YCrVO7 in P1, element: Li
functional: r2SCAN+U
mean voltage of filling it with Li: 3.31 V
capacity on filling it with Li: 86 mAh/g

YCr2O6 in P-31m, element: Li
functional: r2SCAN+U
mean voltage of filling it with Li: 3.24 V
capacity on filling it with Li: 91 mAh/g